We ran a calculation of effective masses (r2SCAN on HSE06's structure, without spin-orbit coupling) on tetragonal CaAl2SiN4 (space group I-42m, no. 121) and found that its density-of-states mass of the electrons is 0.37 mₑ, its density-of-states mass of the holes is 3.92 mₑ, its mean hole mass is 2.54 mₑ, its electrons' least distance to the next band, among the states near their edge is 0.33 eV, its electron mass in the lightest direction is 0.35 mₑ and its electron mass in the heaviest direction is 0.44 mₑ.
When orthorhombic Na2TiP2 (space group Ibam, no. 72) is calculated with r2SCAN meta-GGA, the density-of-states mass of the electrons is 2.52 mₑ, the density-of-states mass of the holes is 1.71 mₑ, the electrons' least distance to the next band, among the states near their edge is 0.08 eV, the electron mass in the lightest direction is 1.34 mₑ, the electron mass in the heaviest direction is 3.33 mₑ and the distance from the electrons' edge to the other spin's is 0.00 eV.
We ran a calculation of effective masses (r2SCAN on HSE06's structure, without spin-orbit coupling) on Mg2GaSbN4 (space group Pmn21) and found that its density-of-states mass of the electrons is 0.20 mₑ, its density-of-states mass of the holes is 3.68 mₑ, its mean hole mass is 1.74 mₑ, its electrons' least distance to the next band, among the states near their edge is 1.87 eV, its electron mass in the lightest direction is 0.18 mₑ and its electron mass in the heaviest direction is 0.23 mₑ.
When Ca2(O2)F2 (space group C2/m) is calculated with r2SCAN+rVV10, the density-of-states mass of the electrons is 2.66 mₑ, the density-of-states mass of the holes is 14.56 mₑ, the electrons' least distance to the next band, among the states near their edge is 1.66 eV, the electron mass in the lightest direction is 0.98 mₑ, the electron mass in the heaviest direction is 7.31 mₑ and the distance from the electrons' edge to the other spin's is 0.00 eV.
We ran r2SCAN+rVV10 on chalcopyrite CuAlTe2 and found that its density-of-states mass of the electrons is 1.13 mₑ, its density-of-states mass of the holes is 0.74 mₑ, its electrons' least distance to the next band, among the states near their edge is 0.00 eV, its electron mass in the lightest direction is 0.37 mₑ, its electron mass in the heaviest direction is 0.43 mₑ and its distance from the electrons' edge to the other spin's is 0.00 eV.
When trigonal BaCu2SiS4 (space group P3121, no. 152) is calculated with a calculation of effective masses (r2SCAN on HSE06's structure, without spin-orbit coupling), the density-of-states mass of the electrons is 0.27 mₑ, the density-of-states mass of the holes is 2.58 mₑ, the mean hole mass is 2.08 mₑ, the electrons' least distance to the next band, among the states near their edge is 0.09 eV, the electron mass in the lightest direction is 0.25 mₑ and the electron mass in the heaviest direction is 0.31 mₑ.
We ran r2SCAN+rVV10 on Zn2TaN3 (space group Cmc21) and found that its density-of-states mass of the electrons is 0.87 mₑ, its density-of-states mass of the holes is 2.87 mₑ, its electrons' least distance to the next band, among the states near their edge is 0.86 eV, its electron mass in the lightest direction is 0.45 mₑ, its electron mass in the heaviest direction is 1.26 mₑ and its distance from the electrons' edge to the other spin's is 0.00 eV.
We ran r2SCAN+rVV10 on tetragonal CuAl3P2Se2 (space group P-4m2, no. 115) and found that its density-of-states mass of the electrons is 0.94 mₑ, its density-of-states mass of the holes is 3.38 mₑ, its electrons' least distance to the next band, among the states near their edge is 0.00 eV, its electron mass in the lightest direction is 0.31 mₑ, its electron mass in the heaviest direction is 4.37 mₑ and its distance from the electrons' edge to the other spin's is 0.00 eV.